According to PBE+D3(BJ), NbV2ReS8 (P3m1) has a density of 5.171 g/cm³, a mean distance to the nearest neighbour of 2.384 Å, a lattice constant a of 3.195 Å, a lattice constant c of 23.15 Å and a mean distance from the V site to its 6 nearest neighbours of 2.354 Å.